Relaxed structures from a DFT study of Mo(CO)6 adsorbed on bare wurtzite ZnO(10-10)

They can include metastable forms and reference structures, such as a clean host or a free molecule. Learned potentials proposed many of the starting structures, and made any amorphous part.

A slab (C6MoO70Zn64), relaxed in r2SCAN+rVV10 with the first 64 atoms held:
141
Lattice="12.9027 0 0 0 10.3924 0 0 0 30" pbc="T T F"
O 1.611 1.972 5
O 4.837 1.972 5
O 8.062 1.972 5
O 11.288 1.972 5
O 1.611 7.168 5
O 4.837 7.168 5
O 8.062 7.168 5
O 11.288 7.168 5
Zn 1.607 0.163 5.344
Zn 4.833 0.163 5.344
Zn 8.059 0.163 5.344
Zn 11.284 0.163 5.344
Zn 1.607 5.359 5.344
Zn 4.833 5.359 5.344
Zn 8.059 5.359 5.344
Zn 11.284 5.359 5.344
Zn 3.224 2.578 5.815
Zn 6.45 2.578 5.815
Zn 9.675 2.578 5.815
Zn 12.901 2.578 5.815
Zn 3.224 7.774 5.815
Zn 6.45 7.774 5.815
Zn 9.675 7.774 5.815
Zn 12.901 7.774 5.815
O 3.22 4.541 5.964
O 6.446 4.541 5.964
O 9.671 4.541 5.964
O 12.897 4.541 5.964
O 3.22 9.737 5.964
O 6.446 9.737 5.964
O 9.671 9.737 5.964
O 12.897 9.737 5.964
O 0.003 1.941 7.765
O 3.228 1.941 7.765
O 6.454 1.941 7.765
O 9.68 1.941 7.765
O 0.003 7.137 7.765
O 3.228 7.137 7.765
O 6.454 7.137 7.765
O 9.68 7.137 7.765
Zn -0.001 5.179 7.878
Zn 3.225 5.179 7.878
Zn 6.45 5.179 7.878
Zn 9.676 5.179 7.878
Zn -0.001 10.376 7.878
Zn 3.225 10.376 7.878
Zn 6.45 10.376 7.878
Zn 9.676 10.376 7.878
Zn 1.616 2.556 8.675
Zn 4.841 2.556 8.675
Zn 8.067 2.556 8.675
Zn 11.293 2.556 8.675
Zn 1.616 7.752 8.675
Zn 4.841 7.752 8.675
Zn 8.067 7.752 8.675
Zn 11.293 7.752 8.675
O 1.612 4.53 8.758
O 4.838 4.53 8.758
O 8.064 4.53 8.758
O 11.289 4.53 8.758
O 1.612 9.726 8.758
O 4.838 9.726 8.758
O 8.064 9.726 8.758
O 11.289 9.726 8.758
O 1.614 1.94 10.55
O 4.825 1.945 10.573
O 8.066 1.941 10.568
O 11.306 1.946 10.573
Zn 1.613 5.175 10.612
Zn 4.852 5.16 10.622
Zn 11.277 5.16 10.622
O 1.614 7.139 10.556
O 4.822 7.133 10.563
O 8.065 7.123 10.562
O 11.309 7.133 10.563
Zn 1.613 10.365 10.629
Zn 4.845 10.361 10.64
Zn 8.065 10.355 10.641
Zn 11.285 10.361 10.64
Zn 8.065 5.148 10.651
Zn 6.445 7.766 11.441
Zn 9.686 7.766 11.441
Zn 0.026 2.545 11.498
Zn 3.202 2.545 11.497
Zn 6.442 2.583 11.453
Zn 9.689 2.583 11.453
O 0.01 4.519 11.511
O 3.217 4.519 11.511
Zn 0.023 7.817 11.457
Zn 3.205 7.817 11.457
O 6.453 9.726 11.545
O 9.676 9.726 11.545
O 0.002 9.769 11.548
O 3.225 9.769 11.548
O 6.445 4.544 11.566
O 9.684 4.544 11.566
Zn 3.395 5.224 13.318
Zn 12.734 5.225 13.318
O 3.238 7.147 13.33
O 12.892 7.148 13.33
O 6.454 1.939 13.361
O 9.677 1.939 13.361
O 0.078 1.965 13.402
O 3.149 1.964 13.401
O 6.437 7.119 13.36
O 9.694 7.119 13.36
Zn 6.438 5.149 13.528
Zn 9.691 5.149 13.528
Zn 0.053 10.35 13.504
Zn 3.174 10.35 13.503
Zn 6.46 10.364 13.491
Zn 9.67 10.364 13.491
Zn 8.065 2.754 13.979
Zn 8.065 7.924 13.959
Zn 4.833 7.99 13.954
Zn 11.297 7.99 13.954
Zn 4.829 2.651 14.077
Zn 11.302 2.651 14.077
O 4.814 4.508 14.325
O 11.316 4.509 14.324
O 8.065 4.564 14.336
O 1.613 4.66 14.251
Zn 1.613 7.766 14.302
O 1.614 9.647 14.332
O 8.065 9.735 14.303
O 4.827 9.797 14.293
O 11.303 9.797 14.293
Zn 1.614 2.588 14.388
C 1.613 5.084 15.55
O 1.612 6.309 15.747
O 4.216 1.915 16.19
O 11.911 1.923 16.193
C 0.024 2.427 16.45
C 3.202 2.422 16.446
Mo 1.616 3.458 17.105
C 0.18 4.721 17.939
C 3.063 4.716 17.923
O 3.847 5.428 18.334
O 12.307 5.434 18.36
C 1.617 2.205 18.71
O 1.618 1.512 19.619

A slab (C6MoO70Zn64), relaxed in r2SCAN+rVV10 with the first 64 atoms held:
141
Lattice="12.9027 0 0 0 10.3924 0 0 0 30" pbc="T T F"
O 1.611 1.972 5
O 4.837 1.972 5
O 8.062 1.972 5
O 11.288 1.972 5
O 1.611 7.168 5
O 4.837 7.168 5
O 8.062 7.168 5
O 11.288 7.168 5
Zn 1.607 0.163 5.344
Zn 4.833 0.163 5.344
Zn 8.059 0.163 5.344
Zn 11.284 0.163 5.344
Zn 1.607 5.359 5.344
Zn 4.833 5.359 5.344
Zn 8.059 5.359 5.344
Zn 11.284 5.359 5.344
Zn 3.224 2.578 5.815
Zn 6.45 2.578 5.815
Zn 9.675 2.578 5.815
Zn 12.901 2.578 5.815
Zn 3.224 7.774 5.815
Zn 6.45 7.774 5.815
Zn 9.675 7.774 5.815
Zn 12.901 7.774 5.815
O 3.22 4.541 5.964
O 6.446 4.541 5.964
O 9.671 4.541 5.964
O 12.897 4.541 5.964
O 3.22 9.737 5.964
O 6.446 9.737 5.964
O 9.671 9.737 5.964
O 12.897 9.737 5.964
O 0.003 1.941 7.765
O 3.228 1.941 7.765
O 6.454 1.941 7.765
O 9.68 1.941 7.765
O 0.003 7.137 7.765
O 3.228 7.137 7.765
O 6.454 7.137 7.765
O 9.68 7.137 7.765
Zn -0.001 5.179 7.878
Zn 3.225 5.179 7.878
Zn 6.45 5.179 7.878
Zn 9.676 5.179 7.878
Zn -0.001 10.376 7.878
Zn 3.225 10.376 7.878
Zn 6.45 10.376 7.878
Zn 9.676 10.376 7.878
Zn 1.616 2.556 8.675
Zn 4.841 2.556 8.675
Zn 8.067 2.556 8.675
Zn 11.293 2.556 8.675
Zn 1.616 7.752 8.675
Zn 4.841 7.752 8.675
Zn 8.067 7.752 8.675
Zn 11.293 7.752 8.675
O 1.612 4.53 8.758
O 4.838 4.53 8.758
O 8.064 4.53 8.758
O 11.289 4.53 8.758
O 1.612 9.726 8.758
O 4.838 9.726 8.758
O 8.064 9.726 8.758
O 11.289 9.726 8.758
O 1.614 1.942 10.554
O 4.833 1.946 10.565
O 8.066 1.938 10.561
O 11.298 1.945 10.565
Zn 1.613 5.171 10.619
Zn 4.847 5.161 10.63
Zn 11.283 5.161 10.63
O 1.614 7.13 10.556
O 4.82 7.13 10.568
O 8.066 7.131 10.568
O 11.311 7.13 10.568
Zn 1.613 10.36 10.625
Zn 4.845 10.358 10.636
Zn 8.065 10.35 10.636
Zn 11.285 10.358 10.636
Zn 8.065 5.158 10.651
Zn 6.451 2.586 11.441
Zn 9.68 2.586 11.441
Zn 0.017 2.567 11.465
Zn 3.212 2.567 11.465
Zn 0.023 7.788 11.479
Zn 3.206 7.788 11.479
Zn 6.439 7.769 11.453
Zn 9.693 7.769 11.453
O 0.003 9.742 11.518
O 3.224 9.742 11.518
O 6.454 9.73 11.534
O 9.676 9.73 11.534
O 0.011 4.537 11.551
O 3.216 4.537 11.55
O 6.446 4.546 11.568
O 9.684 4.546 11.568
O 0.006 1.905 13.345
O 3.223 1.905 13.345
O 6.459 1.95 13.352
O 9.672 1.95 13.352
Zn 3.339 5.24 13.386
Zn 12.792 5.24 13.387
O 6.435 7.125 13.364
O 9.696 7.125 13.364
O 0.029 7.17 13.375
O 3.199 7.17 13.375
Zn 6.442 5.163 13.529
Zn 9.689 5.163 13.529
Zn 0.008 10.293 13.457
Zn 3.22 10.293 13.457
Zn 6.464 10.369 13.473
Zn 9.666 10.369 13.473
Zn 4.827 2.708 13.986
Zn 11.304 2.708 13.987
Zn 8.066 2.764 13.982
Zn 8.066 7.932 13.96
Zn 4.852 7.954 14.078
Zn 11.279 7.955 14.078
Zn 1.614 2.335 14.252
O 4.81 4.528 14.337
O 11.32 4.528 14.338
O 1.614 4.587 14.28
O 8.065 4.572 14.338
Zn 1.614 7.839 14.335
O 1.614 9.73 14.321
O 8.065 9.745 14.293
O 4.849 9.799 14.276
O 11.281 9.8 14.276
C 1.615 4.452 15.628
O 1.615 3.247 15.997
O 4.335 7.428 16.16
O 11.799 7.432 16.16
C 3.263 7.029 16.377
C 12.87 7.032 16.377
Mo 1.614 6.14 17.09
C 0.224 4.96 18.08
C 3.001 4.959 18.085
O 3.737 4.284 18.628
O 12.389 4.285 18.62
C 1.614 7.53 18.57
O 1.613 8.308 19.409

A slab (C6MoO70Zn64), relaxed in r2SCAN+rVV10 with the first 64 atoms held:
141
Lattice="12.9027 0 0 0 10.3924 0 0 0 30" pbc="T T F"
O 1.611 1.972 5
O 4.837 1.972 5
O 8.062 1.972 5
O 11.288 1.972 5
O 1.611 7.168 5
O 4.837 7.168 5
O 8.062 7.168 5
O 11.288 7.168 5
Zn 1.607 0.163 5.344
Zn 4.833 0.163 5.344
Zn 8.059 0.163 5.344
Zn 11.284 0.163 5.344
Zn 1.607 5.359 5.344
Zn 4.833 5.359 5.344
Zn 8.059 5.359 5.344
Zn 11.284 5.359 5.344
Zn 3.224 2.578 5.815
Zn 6.45 2.578 5.815
Zn 9.675 2.578 5.815
Zn 12.901 2.578 5.815
Zn 3.224 7.774 5.815
Zn 6.45 7.774 5.815
Zn 9.675 7.774 5.815
Zn 12.901 7.774 5.815
O 3.22 4.541 5.964
O 6.446 4.541 5.964
O 9.671 4.541 5.964
O 12.897 4.541 5.964
O 3.22 9.737 5.964
O 6.446 9.737 5.964
O 9.671 9.737 5.964
O 12.897 9.737 5.964
O 0.003 1.941 7.765
O 3.228 1.941 7.765
O 6.454 1.941 7.765
O 9.68 1.941 7.765
O 0.003 7.137 7.765
O 3.228 7.137 7.765
O 6.454 7.137 7.765
O 9.68 7.137 7.765
Zn -0.001 5.179 7.878
Zn 3.225 5.179 7.878
Zn 6.45 5.179 7.878
Zn 9.676 5.179 7.878
Zn -0.001 10.376 7.878
Zn 3.225 10.376 7.878
Zn 6.45 10.376 7.878
Zn 9.676 10.376 7.878
Zn 1.616 2.556 8.675
Zn 4.841 2.556 8.675
Zn 8.067 2.556 8.675
Zn 11.293 2.556 8.675
Zn 1.616 7.752 8.675
Zn 4.841 7.752 8.675
Zn 8.067 7.752 8.675
Zn 11.293 7.752 8.675
O 1.612 4.53 8.758
O 4.838 4.53 8.758
O 8.064 4.53 8.758
O 11.289 4.53 8.758
O 1.612 9.726 8.758
O 4.838 9.726 8.758
O 8.064 9.726 8.758
O 11.289 9.726 8.758
O 1.606 1.933 10.561
O 4.838 1.931 10.557
O 8.065 1.931 10.556
O 11.3 1.933 10.56
Zn 1.611 5.15 10.642
Zn 11.293 5.15 10.642
Zn 4.84 5.154 10.641
Zn 8.063 5.154 10.641
O 1.618 7.125 10.554
O 4.84 7.129 10.56
O 8.063 7.129 10.559
O 11.288 7.126 10.555
Zn 8.066 10.35 10.644
Zn 1.615 10.354 10.639
Zn 4.838 10.35 10.644
Zn 11.289 10.354 10.639
Zn 3.22 2.583 11.437
Zn 6.452 2.579 11.437
Zn 9.684 2.583 11.432
Zn 0.002 7.777 11.423
Zn 3.226 7.774 11.439
Zn 6.452 7.778 11.44
Zn 9.678 7.774 11.437
Zn 0.001 2.574 11.474
O 0.001 4.532 11.55
O 9.676 4.542 11.549
O 3.227 4.542 11.55
O 6.451 4.537 11.554
O 0.001 9.738 11.554
O 3.223 9.732 11.558
O 6.452 9.736 11.559
O 9.68 9.731 11.557
O 3.226 1.943 13.336
O 9.677 1.942 13.328
O 0.002 7.131 13.319
O 0 1.946 13.391
O 6.451 1.943 13.352
O 3.227 7.141 13.354
O 6.452 7.142 13.356
O 9.676 7.14 13.352
Zn 0.001 5.165 13.494
Zn 3.223 5.172 13.497
Zn 6.452 5.175 13.502
Zn 9.68 5.172 13.495
Zn 0.001 10.373 13.487
Zn 3.217 10.376 13.502
Zn 6.452 10.374 13.508
Zn 9.687 10.375 13.499
Zn 1.627 2.75 14.037
Zn 4.833 2.763 13.959
Zn 8.071 2.761 13.956
Zn 11.273 2.752 14.03
Zn 1.604 7.943 13.965
Zn 11.3 7.94 13.959
Zn 4.838 7.965 13.965
Zn 8.066 7.966 13.964
O 1.613 4.578 14.322
O 4.838 4.57 14.319
O 8.066 4.568 14.319
O 11.29 4.578 14.32
O 1.607 9.757 14.337
O 4.833 9.772 14.328
O 8.072 9.773 14.328
O 11.297 9.752 14.335
O 2.066 1.777 16.209
O 10.772 1.755 16.174
O 0.034 7.95 16.33
C 11.488 1.149 16.838
C 1.346 1.177 16.873
C 0.01 8.947 16.892
Mo 12.862 0.253 18.04
C 1.437 9.831 19.237
C 11.362 9.765 19.158
C 12.802 1.898 19.275
O 10.519 9.285 19.755
O 2.263 9.396 19.888
O 12.764 2.803 19.968
